Calculated properties

According to r²SCAN, Pd2TeSeS2 (P21) (2 + 2 superlattice) (remark: doubtful: it includes the strain energy of another functional's geometry) has a heat of formation of -0.31 eV atom⁻¹. At the LDA level, Cr3Mo3Ge2 (R-3) (2 + 2 superlattice) (remark: doubtful: it includes the strain energy of another functional's geometry) shows a heat of formation of -0.10 eV atom⁻¹. At the PBEsol level, CsRbCd2Sb2 (P4mm, no. 99) shows a heat of formation of -0.40 eV atom⁻¹. According to r2SCAN-L, VWNi8 (Pmmn, no. 59) (superlattice, 2/2 stacking) (remark: doubtful: it includes the strain energy of another functional's geometry) has a heat of formation of -0.04 eV atom⁻¹. At the r2SCAN+D3(BJ) level, a sheet of Co2AsTe2 shows a heat of formation of -0.12 eV atom⁻¹. According to PET-OMAD-S (machine-learned potential), MoAsP (Pca21) (2 + 2 superlattice) has a heat of formation of -0.43 eV atom⁻¹. According to RPA@r2SCAN, hexagonal TaB2 has a heat of formation of -0.67 eV atom⁻¹. Measurements on it find a formation enthalpy of -209.2 kJ/mol (298 K). At the PBEsol level, SrZnIn2Pb (I4mm, no. 107) shows a heat of formation of -0.26 eV atom⁻¹. At the PBEsol level, Ca2CdZnSe4 (Pmm2, no. 25) shows a heat of formation of -1.11 eV atom⁻¹. At the r²SCAN level, YBiIn2O6 (P-3m1, no. 164) (superlattice, 1/1 stacking) shows a heat of formation of -2.19 eV atom⁻¹. According to TM, Mo6RhGa (Pm-3) has a heat of formation of -0.10 eV atom⁻¹. According to MACE-MPA-0 (machine-learned potential), SrPbH2O2ClBr (P3m1, no. 156) (superlattice, 1/1 stacking) has a heat of formation of -1.74 eV atom⁻¹.